DFT results

According to HSE06 hybrid DFT, O vacancy in the vicinity of the a-In2O3/a-HfO2 interface (at a depth of 1.0 Å in amorphous HfO2 from interface 1, with 3 Hf and 1 In nearest neighbors) (remark: one site in one model; this method missed its lab check) has an A_iso(115In) of the atom with the highest spin population, q = +1 of 3897.3 MHz. According to HSE06 hybrid DFT, a single As vacancy near where HfO2 meets the In-terminated (001) face of InAs (interface 1, upper (001) surface of InAs, cation-terminated, adjoining HfO2: site 8.1 Å within InAs, bonded to 4 In) (remark: one site in one model; this method missed its lab check) has an A_iso(115In) of the atom with the highest spin population, q = +2 of 1632.8 MHz.